DFT-r2SCAN predicts that Sc5Si3 [P63/mcm] has a mean energy for a set of vacant lattice sites of 2.07 eV.

DFT-r2SCAN gives Pd3Zr [I4/mmm] a magnetic moment of 0.0 μ_B/atom.

DFT-HSE06 gives ZnHgGe2P4 [I-42m] a heat of formation of -0.1 eV per atom.

DFT (LDA) gives WSc4Lu2N8(001) [C2/m] a surface energy σ of 1.4 J/m2.

DFT-r2SCAN gives V3UCsO11 [P-1] a magnetic moment of 0.0 μ_B/atom.

DFT-r2SCAN gives Ti5N6 [Cmcm] a density of 5.02 g/cm³, an energy relative to the most stable decomposition products of 65 meV per atom, a cohesive energy per atom of 6.49 eV per atom and a D(E_F) of 0.33 per eV per atom.

DFT-r2SCAN gives Zr2Hf5Ca3N10 [R-3m] a shear modulus μ of 153 GPa and an elastic modulus of 369 GPa.

DFT-HSE06 gives CuBi2YO4Cl2 [I-4m2] a magnetic moment of 0.0 μ_B/atom.

DFT-r2SCAN gives InPF6 [R-3] a magnetic moment of 0.0 μ_B/atom.

DFT-HSE06 gives RaGe2O5 [P-1] a magnetic moment of 0.0 μ_B/atom.

DFT-r2SCAN gives Na2CaO4 [C2/c] a density of 2.81 g/cm³, an energy relative to the most stable decomposition products of 62 meV per atom and a cohesive energy per atom of 3.79 eV per atom.

DFT-r2SCAN gives Au3Pt4Pd2 [C2/m] a volume per atom of 16 Å^3/atom.